DFT results

We ran LDA on AlCoNb2S2 [Pm, #6] (ε_[100] = -1.5%, uniaxial) and found that its D(E) averaged from about 0.2 eV below to about 0.2 eV above E_F is 0.379 states/eV per atom.
When GeSi3C3Sn [P3m1, #156] is calculated with PET-OMat-S (machine-learned potential), the elastic stiffness constant C44 is 76.75 GPa.